Formula & Space group & System & Functional & Result \\
\hline
TiW2Re4 & I4mm & - & GGA-PBEsol & V/N 15 Å³/atom \\
Bi-IV & Cmce & -2.25% biaxial strain in the (010) plane, other dimensions held & DFT-LDA & D(E) averaged from about 0.2 eV below to about 0.2 eV above EF 0.532 states/eV per atom \\